{"formula": "reduced-density amorphous InGaZnO4 (ρ = 5.24 g cm⁻³)", "case": "Ga atom (neighbours O at 1.83, 1.83 and 1.84 Å; nearest metal Zn at 2.89 Å; 1.68 Å from the defect) with the most spin in its sphere at an O vacancy with one H 2.5 Å away (charge 0; as H on metal; the missing O was bonded to 1 Ga and 2 Zn; the metals nearest to the vacant site are Ga at 1.7 Å, Zn at 1.8 Å, Zn at 2.2 Å, Ga at 3.5 Å and Zn at 3.6 Å)", "xc": "r2SCAN", "remark": "a learned potential made the glass; this form is never the stable one in HSE06", "integrated s spin density within the atom's PAW sphere [electrons]": 0.055, "p-projected spin density integrated over the atomic PAW sphere [electrons]": 0.085, "d-projected spin population within the atomic PAW sphere [electrons]": 0.011}